Calculated properties

Calculations on the CuAuBa₂ (112̄0) surface in R3m, #160 (6.8 Å thick film) with r²SCAN yield a work function of 2.56 eV.

Calculations on Sr2NiCu3Si2 in P3m1 with r²SCAN yield a formation energy of -0.36 eV per atom.